Computed values

Al (space group Fm-3m), neutral H interstitial, 27-atom cell
functional: PBE+D3
remark: doubtful
DOS within ~0.4 eV of EF: 0.412 states/eV per atom

hexagonal MoAl5 (space group P6_322)
functional: GGA-PBE
DOS within ~0.4 eV of EF: 0.210 states/eV per atom

orthorhombic Fe3Pt4Ni5 (space group Pmmm), substitutional Zn impurity at the Pt site (Zn(Pt)) (site 1 of 2), with 12.5% zinc
functional: r2SCAN meta-GGA
DOS within ~0.4 eV of EF: 0.622 states/eV per atom
spin polarization around the Fermi energy: -58.01 %
total spin moment per cell: 29.68 Bohr magnetons
maximum atom-resolved spin moment: 3.356 Bohr magnetons

cubic Ni4Mn3Al (space group Im-3m), neutral vacancy on the Ni sublattice (V(Ni)), 32-atom host supercell
functional: GGA-PBEsol
DOS within ~0.4 eV of EF: 0.731 states/eV per atom
spin polarization around the Fermi energy: -26.34 %
total spin moment per cell: 50.78 Bohr magnetons
maximum atom-resolved spin moment: 3.374 Bohr magnetons

hexagonal InAu2Bi (space group P-6m2)
functional: r2SCAN meta-GGA
DOS within ~0.4 eV of EF: 0.354 states/eV per atom

MnP-type platinum silicide, substitutional Sn impurity at the Si site (Sn(Si)), with 25% tin
functional: GGA-PBEsol
DOS within ~0.4 eV of EF: 0.259 states/eV per atom

rutile-type ruthenium dioxide
functional: GGA-PBEsol
DOS within ~0.4 eV of EF: 0.638 states/eV per atom

monoclinic MoSeTe (space group Pm), substitutional Sb impurity at the Te site (Sb(Te)) (site 3 of 4), with 12.5% antimony
functional: r2SCAN+rVV10
DOS within ~0.4 eV of EF: 0.360 states/eV per atom

cubic potassium copper fluoride (space group Pm-3m), substitutional Au impurity at the Cu site (Au(Cu)), with 25% gold
functional: r2SCAN meta-GGA
DOS within ~0.4 eV of EF: 0.305 states/eV per atom

trigonal HfTaTe4 (space group P-3m1), neutral vacancy on the Ta sublattice (V(Ta)), 24-atom host supercell
functional: PBE+D3(BJ)
DOS within ~0.4 eV of EF: 0.462 states/eV per atom

Pd6Bi3SbSe4 (space group Cm)
functional: RPBE
DOS within ~0.4 eV of EF: 0.357 states/eV per atom
Pd3Bi2Se2–Pd3Sb2Se2 mixing energy (C2/m endmembers as reference): -5.768 meV/atom

trigonal Si2CGe (space group P3m1), neutral vacancy on the Ge sublattice (V(Ge)), +2% biaxial strain in the (0001) plane of the ordered structure, 36-atom supercell
functional: GFN1-xTB (tight binding)
DOS within ~0.4 eV of EF: 0.244 states/eV per atom

alpha-manganese telluride (space group P6_3/mmc), neutral interstitial Te (Te(i)), 36-atom host supercell
functional: GGA-PBE
DOS within ~0.4 eV of EF: 0.393 states/eV per atom
spin polarization around the Fermi energy: -2.21 %
total spin moment per cell: 0.226 Bohr magnetons
maximum atom-resolved spin moment: 3.977 Bohr magnetons

Ti3Co3Ge2Si (space group P3), Al substituting for Ge (next to 6 Co and 3 Ti), 1 in 6
functional: DFT-LDA
DOS within ~0.4 eV of EF: 0.747 states/eV per atom

hexagonal NbSiC2 (space group P6_3mc), substitutional P impurity at the C site (P(C)) (next to 1 Nb and 3 Si), 1/16 substitution
functional: GGA-PBE
DOS within ~0.4 eV of EF: 0.392 states/eV per atom

NbTaV2Se8 (space group P-1)
functional: r2SCAN meta-GGA
DOS within ~0.4 eV of EF: 0.422 states/eV per atom
spin polarization around the Fermi energy: 80.90 %
maximum atom-resolved spin moment: 1.860 Bohr magnetons
NbV3Se8–NbTa3Se8 mixing energy (C2/m endmembers as reference): -19.58 meV/atom

hexagonal tungsten mononitride (space group P6_3mc), (10-10) surface plane, film 10.1 angstroms in thickness
functional: optB86b-vdW
DOS within ~0.4 eV of EF: 0.619 states/eV per atom

monoclinic Ta3CN2 (space group Cm)
functional: DFT-LDA
DOS within ~0.4 eV of EF: 0.402 states/eV per atom

rhombohedral Al3InSb3N (space group R3m)
functional: GGA-PBEsol
DOS within ~0.4 eV of EF: 0.338 states/eV per atom
In4Sb3N–Al4Sb3N mixing energy (P-43m endmembers as reference): -12.36 meV/atom

Ru5Pt3 (space group Pmm2), neutral Ru vacancy (site 1 of 5), 32-atom cell
functional: GGA-PBE
DOS within ~0.4 eV of EF: 1.202 states/eV per atom

orthorhombic TiWSi4 (space group F222), neutral vacancy on the W sublattice (V(W)), 36-atom host supercell
functional: GGA-PBEsol
DOS within ~0.4 eV of EF: 0.345 states/eV per atom

tetragonal chromium nitride (space group I4/mmm), substitutional O impurity at the N site (O(N)), 1/16 substitution
functional: GGA-PBEsol
remark: doubtful
DOS within ~0.4 eV of EF: 0.630 states/eV per atom
spin polarization around the Fermi energy: 0.69 %

trigonal ScNbS2Se2 (space group P3m1), substitutional I impurity at the Se site (I(Se)) (next to 3 Nb), 1/8 substitution
functional: PBE+D3(BJ)
DOS within ~0.4 eV of EF: 0.557 states/eV per atom

Ge (space group Ia-3)
functional: GFN1-xTB (tight binding)
DOS within ~0.4 eV of EF: 0.206 states/eV per atom